Calculated properties

| compound | space group | functional | wavenumber of the lowest-lying optical phonon at the Brillouin zone centre (negative if imaginary) [1/cm] |
|---|---|---|---|
| Ag3BiTe4 | I4/mmm | DFT-HSE06 | 26.68 |